First-principles data

Compound; Space group; Case; Method; VBM depth below vacuum [eV]
InVO4; Pnc2; (110) surface; DFT-r2SCAN; 7.04
LaTcO2N (112) surface; Pnma, orthorhombic; -; DFT-r2SCAN; 3.99
Cr2Se2S (100) surface; Pbcn, orthorhombic; -; r2SCAN+rVV10; 5.10
CsK2LiGe4; Pnma; (001) surface; DFT-r2SCAN; 2.31